rev-vdW-DF2 gives the reaction Al(Me-amd)(CH3)* → Al(Me-amd)* + CH3* on Al-terminated Ni2Al3(10-11) (Me-amd: N,N'-dimethylacetamidinate) (remark: this method puts whole depositions too far uphill) a reaction energy with each species adsorbed separately of 0.25 eV.